DFT results

initially clean Al(111) with 14.5 F atoms added per nm², recoil ejection of F from the surface, outermost F coordinated to 1 Al of the surface, kicked straight out along the normal, lateral cell area 0.83 nm², 0 K
functional: r2SCAN molecular dynamics
remark: not checked against measurements
outward kinetic energy of escaped fluorine (estimated, 8.851 eV recoil): 0.77 eV
outward kinetic energy of escaped fluorine (estimated, 10.16 eV recoil): 2.33 eV